Simulation summary

compound & system & theory & remark & result \\
\hline
amorphous In-Ga-Zn oxide (In:Ga:Zn = 1:4:1) & O atom (bonded to 2 In and 2 Zn; to 2 In and 1 Zn without the defect; 3.49 Å from the defect) at interstitial H (charge -1; as a hydroxyl; nearest metals Zn at 2.7 Å, In at 2.7 Å, In at 3.1 Å, Zn at 3.2 Å and Ga at 3.3 Å) & HSE06 on r2SCAN geometries & such values missed their lab check; a learned potential made the glass; metals trap two of the electrons, and in HSE06 such forms are almost never as stable as charge +1 & ¹⁷O quadrupole coupling constant (C_Q) 1.75 MHz \\
Ga-Zn-O in the amorphous phase (Ga:Zn at. ratio 1:1) & O atom (bonded to 2 Ga and 1 Zn; 2.67 Å from the defect) at interstitial H (charge +1; as a hydroxyl; nearest metals Ga at 2.4 Å, Ga at 2.5 Å, Zn at 2.8 Å, Zn at 2.8 Å and Ga at 3.0 Å) & LAK on r2SCAN geometries & such values missed their lab check; a learned potential made the glass & ¹⁷O quadrupole coupling constant (C_Q) 4.76 MHz \\
In-Ga-O in the amorphous phase (In:Ga at. ratio 1:5) & O atom (bonded to 3 Ga; 2.76 Å from the defect) at an O vacancy (charge 0; the missing O was bonded to 4 Ga; nearest metals Ga at 1.5 Å, Ga at 2.0 Å, Ga at 2.3 Å, Ga at 2.4 Å and Ga at 3.3 Å) & LAK on r2SCAN geometries & such values missed their lab check; a learned potential made the glass; the sign means little, as η is near 1 & ¹⁷O quadrupole coupling constant (C_Q) 4.21 MHz \\
Ga-Zn-O in the amorphous phase (Ga:Zn at. ratio 5:1) & O atom (bonded to 2 Ga and 1 Zn; 3.82 Å from the defect) at interstitial H (charge -1; as H on metal; nearest metals Ga at 1.5 Å, Zn at 2.1 Å, Ga at 2.5 Å, Ga at 2.8 Å and Ga at 2.9 Å) & HSE06 on r2SCAN geometries & such values missed their lab check; a learned potential made the glass; usually not the lowest form at this charge & ¹⁷O quadrupole coupling constant (C_Q) 6.47 MHz \\
In-Zn-O in the amorphous phase (In:Zn at. ratio 1:2) & O atom (bonded to 1 In and 2 Zn; to 1 In and 3 Zn without the defect; 3.06 Å from the defect) at an O vacancy holding one H (charge -1; as H on metal; the missing O was bonded to 4 Zn; nearest metals Zn at 1.7 Å, Zn at 1.7 Å, Zn at 1.9 Å, Zn at 2.3 Å and Zn at 3.2 Å) & DFT (r2SCAN) & such values missed their lab check; a learned potential made the glass; it may ionize in a larger cell; metals trap two of the electrons, and in HSE06 such forms are almost never as stable as charge +1 & ¹⁷O quadrupole coupling constant (C_Q) 3.90 MHz; asymmetry η$_{Q}$ of the quadrupole coupling tensor 0.49 \\
a-InGaZnO (In:Ga:Zn = 2:1:3) & O atom (bonded to 2 In and 1 Zn; 3.32 Å from the defect) at an O vacancy holding one H (charge +1; as H on metal; the missing O was bonded to 2 In and 2 Zn; nearest metals Zn at 2.0 Å, In at 2.1 Å, In at 2.4 Å, Zn at 2.5 Å and Zn at 3.5 Å) & LAK on r2SCAN geometries & such values missed their lab check; a learned potential made the glass & ¹⁷O quadrupole coupling constant (C_Q) 5.11 MHz \\
a-InGaZnO (In:Ga:Zn = 2:3:1) & O atom (bonded to 2 Ga and 1 Zn; 3.33 Å from the defect) at interstitial H (charge +1; as a hydroxyl; nearest metals Zn at 2.3 Å, Ga at 2.6 Å, In at 2.6 Å, In at 2.7 Å and Ga at 2.9 Å) & HSE06 on r2SCAN geometries & such values missed their lab check; a learned potential made the glass & ¹⁷O quadrupole coupling constant (C_Q) 4.95 MHz \\
Ga-Zn-O in the amorphous phase (Ga:Zn at. ratio 2:1) & O atom (bonded to 1 Ga and 2 Zn at 1.85 to 1.99 Å), defect-free, quenched sample 8 & HSE06 on r2SCAN geometries & such values missed their lab check; a learned potential made the glass & ¹⁷O quadrupole coupling constant (C_Q) -3.49 MHz \\
In-Zn-O in the amorphous phase (In:Zn at. ratio 5:1) & O atom (bonded to 4 In; 2.25 Å from the defect) at an O vacancy (charge 0; the missing O was bonded to 3 In; nearest metals In at 1.6 Å, In at 1.7 Å, In at 2.0 Å and In at 3.8 Å) & LAK on r2SCAN geometries & such values missed their lab check; a learned potential made the glass & ¹⁷O quadrupole coupling constant (C_Q) -1.88 MHz \\
In-Ga-O in the amorphous phase (In:Ga at. ratio 1:1) & O atom (bonded to 1 In and 2 Ga at 1.83 to 2.24 Å) (the higher in coupling of 2 such), defect-free, quenched sample 7 & DFT (r2SCAN) & such values missed their lab check; a learned potential made the glass & ¹⁷O quadrupole coupling constant (C_Q) 5.36 MHz; asymmetry η$_{Q}$ of the quadrupole coupling tensor 0.58 \\
amorphous Ga-Zn oxide (Ga:Zn = 1:2) & O atom (bonded to 2 Ga and 2 Zn; 3.79 Å from the defect) at an O vacancy holding one H (charge +1; as H on metal; the missing O was bonded to 4 Zn; nearest metals Zn at 1.7 Å, Zn at 2.0 Å, Zn at 2.2 Å, Zn at 2.7 Å and Zn at 3.2 Å) & LAK on r2SCAN geometries & such values missed their lab check; a learned potential made the glass & ¹⁷O quadrupole coupling constant (C_Q) -3.17 MHz \\
In-Ga-O in the amorphous phase (In:Ga at. ratio 2:1) & O atom (bonded to 1 In and 2 Ga at 1.87 to 2.29 Å), defect-free, quenched sample 8 & DFT (r2SCAN) & such values missed their lab check; a learned potential made the glass & ¹⁷O quadrupole coupling constant (C_Q) 2.37 MHz; asymmetry η$_{Q}$ of the quadrupole coupling tensor 0.41 \\
In-Zn-O in the amorphous phase (In:Zn at. ratio 2:1) & O atom (neighbours Zn at 1.98 Å (which has 4 O), In at 2.09 Å (4 O), In at 2.18 Å (6 O), In at 2.23 Å (6 O); 3.18 Å from the defect) at an O vacancy holding one H (charge +1; as H on metal; the missing O was bonded to 3 In and 1 Zn; nearest metals In at 2.1 Å, Zn at 2.4 Å, In at 2.6 Å, In at 2.7 Å and In at 3.0 Å) & LAK on r2SCAN geometries & such values missed their lab check; a learned potential made the glass; includes a lasting rearrangement of the glass & ¹⁷O quadrupole coupling constant (C_Q) -2.87 MHz; asymmetry η$_{Q}$ of the quadrupole coupling tensor 0.19 \\
Ga$_{2}$O$_{3}$ in the amorphous state & O atom (bonded to 3 Ga at 1.84 to 2.07 Å), defect-free, quenched sample 7 & DFT (r2SCAN) & such values missed their lab check; a learned potential made the glass & ¹⁷O quadrupole coupling constant (C_Q) 5.51 MHz; asymmetry η$_{Q}$ of the quadrupole coupling tensor 0.25 \\
amorphous In-Ga oxide (In:Ga = 1:2) & O atom (bonded to 1 In and 2 Ga at 1.87 to 2.05 Å), defect-free, quenched sample 7 & HSE06 on r2SCAN geometries & such values missed their lab check; a learned potential made the glass & ¹⁷O quadrupole coupling constant (C_Q) 4.97 MHz \\
amorphous In-Ga-Zn oxide (In:Ga:Zn = 3:2:1) & O atom (bonded to 1 In, 1 Ga and 1 Zn; to 2 In and 1 Ga without the defect; 3.66 Å from the defect) at interstitial H (charge -1; as a hydroxyl; nearest metals Ga at 2.3 Å, Ga at 2.6 Å, Zn at 2.6 Å, Ga at 2.7 Å and In at 2.9 Å) & LAK on r2SCAN geometries & such values missed their lab check; a learned potential made the glass; it may ionize in a larger cell; metals trap two of the electrons, and in HSE06 such forms are almost never as stable as charge +1 & ¹⁷O quadrupole coupling constant (C_Q) 3.74 MHz \\
amorphous In-Ga-Zn oxide (In:Ga:Zn = 1:2:1) & O atom (bonded to 1 In, 1 Ga and 1 Zn; 3.60 Å from the defect) at interstitial H (charge -1; as a hydroxyl; nearest metals In at 2.7 Å, In at 2.9 Å, Ga at 3.1 Å, Ga at 3.2 Å and In at 3.2 Å) & HSE06 on r2SCAN geometries & such values missed their lab check; a learned potential made the glass; metals trap two of the electrons, and in HSE06 such forms are almost never as stable as charge +1; includes a lasting rearrangement of the glass & ¹⁷O quadrupole coupling constant (C_Q) 5.60 MHz \\
amorphous InGaZnO4 of low density (5.53 g/cm³) & O atom (bonded to 3 In and 1 Zn; 3.16 Å from the defect) at an O vacancy holding two H (charge 0; as two H on metals; the missing O was bonded to 3 In and 1 Ga; nearest metals Ga at 1.9 Å, In at 2.3 Å, In at 2.4 Å, In at 2.8 Å and Zn at 3.3 Å) & LAK on r2SCAN geometries & such values missed their lab check; a learned potential made the glass; includes a lasting rearrangement of the glass & ¹⁷O quadrupole coupling constant (C_Q) -1.66 MHz \\
a-InGaZnO (In:Ga:Zn = 5:1:6) & O atom (bonded to 3 In; 2.86 Å from the defect) at an O vacancy (charge +2; the missing O was bonded to 3 In and 1 Ga; nearest metals In at 2.4 Å, In at 2.5 Å, Ga at 2.6 Å, In at 2.8 Å and Zn at 3.4 Å) & HSE06 on r2SCAN geometries & such values missed their lab check; a learned potential made the glass & ¹⁷O quadrupole coupling constant (C_Q) 5.67 MHz \\
a-InGaZnO (In:Ga:Zn = 1:3:2) & O atom (bonded to 3 Ga and 1 Zn; to 1 Ga and 3 Zn without the defect; 2.30 Å from the defect) at an O vacancy with one H 3.6 Å away (charge -1; as H on metal; the missing O was bonded to 1 Ga and 3 Zn; the metals nearest to the vacant site are Zn at 1.2 Å, Ga at 1.6 Å, Zn at 2.4 Å, Ga at 3.0 Å and Ga at 3.5 Å) & DFT (r2SCAN) & such values missed their lab check; a learned potential made the glass; metals trap two of the electrons, and in HSE06 such forms are almost never as stable as charge +1 & ¹⁷O quadrupole coupling constant (C_Q) 1.92 MHz; asymmetry η$_{Q}$ of the quadrupole coupling tensor 0.75 \\
amorphous In-Zn oxide (In:Zn = 1:1) & O atom (bonded to 2 In and 2 Zn; 3.18 Å from the defect) at an O vacancy holding two H (charge +2; as one H on metal and a hydroxyl; the missing O was bonded to 3 In and 1 Zn; nearest metals Zn at 1.8 Å, In at 2.2 Å, In at 2.3 Å, In at 2.8 Å and In at 3.0 Å) & HSE06 on r2SCAN geometries & such values missed their lab check; a learned potential made the glass & ¹⁷O quadrupole coupling constant (C_Q) 4.84 MHz \\
a-InGaZnO (In:Ga:Zn = 4:1:1) & O atom (bonded to 3 In and 1 Zn; 3.57 Å from the defect) at interstitial H (charge +1; as a hydroxyl; nearest metals In at 2.5 Å, In at 2.5 Å, In at 2.8 Å, In at 3.0 Å and In at 3.3 Å) & HSE06 on r2SCAN geometries & such values missed their lab check; a learned potential made the glass & ¹⁷O quadrupole coupling constant (C_Q) -2.33 MHz \\